cubic Sc4NiPt3Cu4Sn4 [P-43m], (001)-plane biaxial strain: +3%, cell clamped out of plane / mBEEF / theoretical Eg 0.00 eV
tetragonal BaPbIrGe2 [I4mm] / DFT-HSE06 / theoretical Eg 0.00 eV
Fe2Pt3Pd2 [C2/m], on the lattice of Fe2Pt3Ni2 / DFT-PBEsol / theoretical Eg 0.00 eV
trigonal InGa4AlN6 [P3] / r2SCAN+D3(BJ) / theoretical Eg 2.27 eV